CuBS2 in I-42d (+1% uniaxial strain along [110]) was studied in DFT-LDA, where its strain energy Es equals 0.780 meV/atom and its σ_uniaxial (tensile > 0) equals 1.974 GPa.

wurtzite BN (+1% biaxial strain in the (11-20) plane) was studied in non-SCC DFTB (tight binding), where its strain energy Es equals 2.768 meV/atom and its average of the two in-plane principal stresses (tension taken as positive) equals 6.782 GPa.

TeO3 in R-3c (-4.5% biaxial strain in the (11-20) plane) was studied in MS-B86bl, where its strain energy Es equals 50.96 meV/atom and its average of the two in-plane principal stresses (tension taken as positive) equals -15.66 GPa.

Within MACE-MPA-0 (machine-learned potential), InGa2AsSb2 in P3m1 (-1.5% biaxial strain in the (10-10) plane) is found to have a strain energy Es of 3.651 meV/atom and an average of the two in-plane principal stresses (tension taken as positive) of -1.310 GPa.

CdGaAlSSe3 in P1 (+2% biaxial strain in the (001) plane, other dimensions held) was studied in SevenNet-0 (machine-learned potential), where its strain energy Es equals 3.999 meV/atom and its average of the two in-plane principal stresses (tension taken as positive) equals 1.189 GPa.

Within r2SCAN+rVV10, HfSnS4 in P3m1 (+1.5% biaxial strain in the (0001) plane) is found to have a strain energy Es of 5.154 meV/atom and an average of the two in-plane principal stresses (tension taken as positive) of 2.428 GPa.

Within r2SCAN meta-GGA, ordered In0.5Ga0.5N in P3m1 (-3% uniaxial strain along [0001]) is found to have a strain energy Es of 10.34 meV/atom and a σ_uniaxial (tensile > 0) of -7.696 GPa.

Mg2SnPbS2Se2 in Cm (+2% uniaxial strain along [001], other dimensions held) was studied in PET-OMAD-S (machine-learned potential), where its strain energy Es equals 2.348 meV/atom and its σ_uniaxial (tensile > 0) equals 1.662 GPa.

4H-ZnS (+3.6% biaxial strain in the (0001) plane, other dimensions held) was studied in Stillinger-Weber (force field), where its strain energy Es equals 24.68 meV/atom and its average of the two in-plane principal stresses (tension taken as positive) equals 5.564 GPa.

Sc4Se3SCl4 in Fmm2 (-2% biaxial strain in the (001) plane) was studied in SevenNet-l3i5+D3(BJ) (machine-learned potential), where its strain energy Es equals 7.388 meV/atom and its average of the two in-plane principal stresses (tension taken as positive) equals -2.570 GPa.

CaHfGeO5 in C2/c (+3% biaxial strain in the (001) plane) was studied in MACE-MPA-0 (machine-learned potential), where its strain energy Es equals 14.30 meV/atom and its average of the two in-plane principal stresses (tension taken as positive) equals 5.338 GPa.

stannite Cu2CdSnTe4 (+1.6% uniaxial strain along [001]) was studied in r2SCAN meta-GGA, where its strain energy Es equals 0.866 meV/atom and its σ_uniaxial (tensile > 0) equals 0.591 GPa.

Within DFT (PBEsol), CuInTe2 in I-42d (-1.5% biaxial strain in the (110) plane, other dimensions held) is found to have a strain energy Es of 5.085 meV/atom and an average of the two in-plane principal stresses (tension taken as positive) of -1.905 GPa.

Within PET-OMat-S (machine-learned potential), L12 CrPt3 in Pm-3m (+0.75% biaxial strain in the (001) plane) is found to have a strain energy Es of 1.374 meV/atom and an average of the two in-plane principal stresses (tension taken as positive) of 1.917 GPa.

Within MACE-MPA-0 (machine-learned potential), SiGeO4 in P1 (+1% biaxial strain in the (100) plane, other dimensions held) is found to have a strain energy Es of 0.721 meV/atom and an average of the two in-plane principal stresses (tension taken as positive) of 0.800 GPa.

Within DFT (PBEsol), 2H delafossite CuAlO2 (-1.5% uniaxial strain along [1-100]) is found to have a strain energy Es of 2.245 meV/atom and a σ_uniaxial (tensile > 0) of -4.235 GPa.

GeGa2O4 in Ama2 (-1% biaxial strain in the (010) plane) was studied in GFN1-xTB (tight binding), where its strain energy Es equals 1.392 meV/atom and its average of the two in-plane principal stresses (tension taken as positive) equals -1.436 GPa.

Within GFN1-xTB (tight binding), wurtzite BP (+2.25% biaxial strain in the (11-20) plane) is found to have a strain energy Es of 14.94 meV/atom and an average of the two in-plane principal stresses (tension taken as positive) of 8.540 GPa.

Within r2SCAN+D4, SrCu2O2 in I4_1/amd (+1.6% uniaxial strain along [110]) is found to have a strain energy Es of 0.688 meV/atom and a σ_uniaxial (tensile > 0) of 0.951 GPa.

CGe2Si5 in I-42m (+2.25% shear strain between [110] and [001]) was studied in r2SCAN meta-GGA, where its strain energy Es equals 2.749 meV/atom and its shear stress component equals 2.216 GPa.

ordered Sn0.5Ge0.25Si0.25 in P-4m2 (-1.5% biaxial strain in the (001) plane, other dimensions held) was studied in DFT (PBEsol), where its strain energy Es equals 5.585 meV/atom and its average of the two in-plane principal stresses (tension taken as positive) equals -2.044 GPa.

Within r2SCAN meta-GGA, cubic CaSiO3 perovskite in Pm-3m (+2% uniaxial strain along [001], other dimensions held) is found to have a strain energy Es of 4.160 meV/atom and a σ_uniaxial (tensile > 0) of 7.080 GPa.

Within r2SCAN+D4, InGa2AlAs4 in Amm2 (-2% uniaxial strain along [100]) is found to have a strain energy Es of 3.341 meV/atom and a σ_uniaxial (tensile > 0) of -2.266 GPa.

Within r2SCAN meta-GGA, ordered Si0.5Ge0.5 in Imm2 (-0.8% biaxial strain in the (001) plane) is found to have a strain energy Es of 1.595 meV/atom and an average of the two in-plane principal stresses (tension taken as positive) of -1.333 GPa.